Calculated properties

According to rev-vdW-DF2, rhombohedral Li4H3 (R-3m) has a formation energy of -0.38 eV per atom.
According to r2SCAN, ScAsP4 (P21/m) has a formation energy of -0.51 eV per atom.
According to r2SCAN, orthorhombic Nb2O3BrCl3 (Pna21) (no spin) has a formation energy of -2.11 eV per atom.
According to r2SCAN+rVV10, monoclinic HgBO2 (C2) has a formation energy of -1.69 eV per atom.
At the r2SCAN level, trigonal Ba2Cd3P (P-3m1) shows a formation energy of -0.62 eV per atom.
At the r2SCAN level, Li5CuN2 (Pmmm) shows a formation energy of -0.39 eV per atom.
At the r2SCAN+rVV10 level, ZrIBr (P-6m2) shows a formation energy of -1.24 eV per atom.
At the r2SCAN level, tetragonal RbSbClF3 (I-42m) shows a formation energy of -2.44 eV per atom.
According to HSE06, Ba2HgWO6 (Fm-3m) has a formation energy of -2.19 eV per atom.
According to r2SCAN+rVV10, orthorhombic CdAsP (I212121) has a formation energy of -0.13 eV per atom.
According to r2SCAN+D3, orthorhombic BeCH4I2 (Ama2) has a formation energy of -0.39 eV per atom.
According to r2SCAN+rVV10, RbPSe2F2 (C2/c) has a formation energy of -1.61 eV per atom.
According to r2SCAN, rhombohedral ScTiC2 (R-3m) has a formation energy of -0.63 eV per atom.
At the r2SCAN level, Li2ZnSi2 (I41/amd) shows a formation energy of -0.20 eV per atom.
At the r2SCAN+rVV10 level, tetragonal BaMgRh2H4 (P4/mmm) shows a formation energy of -0.42 eV per atom.
According to r2SCAN, Sc3Zr2S4 (P-3m1) has a formation energy of -1.80 eV per atom.